At the RPBE on rescaled r2SCAN geometries level, Br trapped at a vacancy of Si in TiSi [Pnma] (remark: not checked against measurements; the lowest interstitial has a host atom off its site, which may take a high barrier to reach; in the undisturbed crystal it would dissolve less, bind to vacancies more strongly and perhaps move faster; the small cell strains the interstitial, raising its energy) shows a log10 of the vacancies per host atom needed to trap half of the Br (100 °C) of -79.0, a log10 of the vacancies per host atom needed to trap half of the Br (400 °C) of -43.7 and a log10 of the vacancies per host atom needed to trap half of the Br (800 °C) of -27.3.
At the r2SCAN level, Br at a vacancy trap on the Si sublattice of NiSi (nickel monosilicide) [Pnma, #62] (remark: not checked against measurements; the small cell strains the interstitial, raising its energy) shows a log10 of the vacancies per host atom needed to trap half of the Br (100 °C) of -54.0, a log10 of the vacancies per host atom needed to trap half of the Br (400 °C) of -30.0 and a log10 of the vacancies per host atom needed to trap half of the Br (800 °C) of -18.9.
At the r2SCAN+rVV10 on rescaled r2SCAN geometries level, Br trapped at a vacancy of N in Ta2N [P-31m] (the lowest of the inequivalent N sites) (remark: not checked against measurements; the lowest interstitial has a host atom off its site, which may take a high barrier to reach; in the undisturbed crystal it would dissolve less, bind to vacancies more strongly and perhaps move faster; the small cell strains the interstitial, raising its energy) shows a log10 of the vacancies per host atom needed to trap half of the Br (100 °C) of -31.0, a log10 of the vacancies per host atom needed to trap half of the Br (400 °C) of -17.1 and a log10 of the vacancies per host atom needed to trap half of the Br (800 °C) of -10.6.
At the RPBE on rescaled r2SCAN geometries level, Br at a vacancy trap on the Si sublattice of Ti₅Si₃ (pentatitanium trisilicide) [P6₃/mcm, #193] (remark: not checked against measurements) shows a log10 of the vacancies per host atom needed to trap half of the Br (100 °C) of -24.7, a log10 of the vacancies per host atom needed to trap half of the Br (400 °C) of -14.2 and a log10 of the vacancies per host atom needed to trap half of the Br (800 °C) of -9.4.